Simulation summary

PET-OMat-S (machine-learned potential) predicts that TiNbNi4Al2 (space group P4/mmm) (remark: without LO-TO splitting) has a highest Γ-point phonon frequency of 326 cm-1. MACE-MPA-0 (machine-learned potential) gives a two-dimensional structure of IrO2 (iridium oxide) (remark: without LO-TO splitting) a highest Γ-point phonon frequency of 483 cm-1.